Calculated properties

rhombohedral Ba$_{3}$Ru$_{2}$O$_{9}$ in R-3m, wavelength: 633, thickness: 10
functional: DFT (r2SCAN)
minimum ħω_p over polarizations: 0.46 eV
median-to-maximum ratio of the plasma frequencies along the three principal axes: 0.77
reflectivity at 633 nm: 22 %
−Re(ε)/Im(ε) at a wavelength of 633 nm: 0.00
lightness index L*: 59
a* value: -5

orthorhombic ScTi$_{3}$N$_{4}$ in Cmmm
functional: anisotropic Eliashberg theory in PBEsol
anisotropic Eliashberg T$_{c}$: 5.3 K

SrPt2As2 in P21/c
functional: r2SCAN+rVV10
K$_{0}$: 112 GPa

Hf3C2O in C2/m
functional: DFT (r2SCAN)
root mean square Fermi velocity: 6.27 10⁵ m/s
plasma frequency along the a axis: 3.89 eV
plasma energy along the b direction: 5.60 eV
ω$_{p}$,c: 3.90 eV

V3Zn in Cmmm
functional: r2SCAN, from the Fermi surface
mean plasma frequency: 4.65 eV

monoclinic Tl$_{2}$Sc$_{3}$Te$_{6}$ in C2/m
functional: r2SCAN+rVV10
formation enthalpy: -1.08 eV per atom

tetragonal Cd$_{2}$SnSiAs$_{4}$ in I-4
functional: G0W0 with spin-orbit coupling
calculated E$_{gap}$: 0.75 eV

corundum-type indium(III) oxide in R-3c, wavelength: 320
functional: HSE06 with independent particles, at long wavelengths
zero-frequency refractive index n(0) from HSE06 bands in the IPA: 1.96
long-wavelength birefringence in the independent-particle approximation with HSE06 bands: 0.041
observed: In2O3 (Ia-3): refractive index = 1.95 (at 1250 nm)

Ba2LaRuO6 in C2/m
functional: r2SCAN, with HSE06's ε∞
static dielectric constant ε$_{0}$: 28.4

cubic perovskite BaMoO$_{3}$ in Pm-3m
functional: DFT (r2SCAN)
K$_{0}$: 184 GPa

indium antimonide
functional: hybrid DFT (HSE06)
calculated E$_{gap}$: 0.37 eV
observed: band gap = 0.17 eV (ZnS type, 298 K)

Cu2ZnSnTeSe3 in Cm
functional: DFT (r2SCAN)
Λ at κ$_{cum}$/κ$_{L}$ = 0.5 (r2SCAN phonon BTE, 300 K): 133.5 nm
Γ$_{4ph}$/Γ$_{total}$ of heat-carrying phonons (r2SCAN, 300 K): 13.3 %

rhombohedral InGeSe in R-3m
functional: AMSET (on r2SCAN's bands)
electron mobility in the photodiode: 2622.7 cm²/(V s)
mobility μ$_{p}$ of holes in the photodiode material: 343.1 cm²/(V s)

tetragonal Pt$_{2}$CuBe in P4/mmm
functional: DFT (r2SCAN)
root mean square Fermi velocity: 8.41 10⁵ m/s
plasma frequency along the a axis: 6.90 eV
plasma energy along the b direction: 6.90 eV
ω$_{p}$,c: 6.87 eV

hexagonal Mn$_{3}$Sn$_{2}$Ge in P6/mmm
functional: DFT-PBEsol
average phonon-limited current spin polarization: 74 %
maximum spin polarization of the phonon-limited current over all directions: 97 %
abs(mean current spin polarization), e–ph scattering only: 74 %
phonon-limited resistivity along the most conductive direction at 300 K: 4.76 μΩ·cm

CaCdF4 in P4/mmm
functional: hybrid DFT (HSE06)
calculated smallest valence-to-conduction band separation at the same k-point: 6.66 eV